DFT results

| formula | space group | case | functional | remark | substitution energy [eV] |
|---|---|---|---|---|---|
| Fe₂U₃Si₇ | P2/m | La on the U site (next to 2 Fe and 12 Si), 1/6 substitution | DFT (LDA) | doubtful: it includes the strain energy of another functional's geometry | 0.42 |